Computed values

- MoReSe4 (P-6m2, #187), under an applied pressure of 3 GPa: r2SCAN density of states within about 0.2 eV of the Fermi energy 0.472 states/eV per atom
- MoOS (P4/nmm, #129): PBE density of states within about 0.2 eV of the Fermi energy 0.528 states/eV per atom
- Gd2TiN3 (Immm), +1% biaxial strain in the (100) plane: PBEsol density of states within about 0.2 eV of the Fermi energy 0.292 states/eV per atom, spin polarisation in the vicinity of the Fermi level -28.67 %, maximum local spin moment 6.760 μ_B, strain energy 2.960 meV/atom, average in-plane stress (tensile positive) 3.834 GPa
- Nb2CN (Pmmn, #59), uniaxial [001] strain of +2%: PW91 density of states within about 0.2 eV of the Fermi energy 0.422 states/eV per atom
- NbW (Pm-3m, #221): PBEsol density of states within about 0.2 eV of the Fermi energy 0.570 states/eV per atom, relative total energy (Cmme phase taken as zero) -7.69 meV/atom
- FeCo2MnNi4 (P-4m2): LDA (VWN) density of states within about 0.2 eV of the Fermi energy 1.120 states/eV per atom, spin polarisation in the vicinity of the Fermi level -1.39 %, maximum local spin moment 2.640 μ_B
- MnFeP2S6, two-dimensional (2D) nanosheet: r2SCAN density of states within about 0.2 eV of the Fermi energy 0.415 states/eV per atom, spin polarisation in the vicinity of the Fermi level -82.88 %, maximum local spin moment 4.306 μ_B
- HgPSe2 (R-3m, #166), under an applied pressure of 1 GPa: PBE density of states within about 0.2 eV of the Fermi energy 0.488 states/eV per atom, mean Fermi speed 6.857 10⁵ m/s
- rock-salt LaSb, ε_biax = +0.5% in the (001) plane: r2SCAN (remark: doubtful) density of states within about 0.2 eV of the Fermi energy 0.068 states/eV per atom
- B19 TiPd (Pmma, #51), uniaxial [010] strain of +3%: revPBE density of states within about 0.2 eV of the Fermi energy 1.349 states/eV per atom, mean Fermi speed 2.616 10⁵ m/s
- Ag3Cu3Sn2 (Pm, #6), +2% strain along the [001] axis, no transverse cell relaxation: PBE+D3(BJ) density of states within about 0.2 eV of the Fermi energy 0.263 states/eV per atom
- YHg (Pm-3m, #221): PBEsol density of states within about 0.2 eV of the Fermi energy 1.173 states/eV per atom, mean Fermi speed 3.191 10⁵ m/s, modulus of rigidity (Hill average) 28.46 GPa, E_Hill 75.71 GPa, elastic stiffness coefficient c11 97.33 GPa, elastic stiffness coefficient c12 62.72 GPa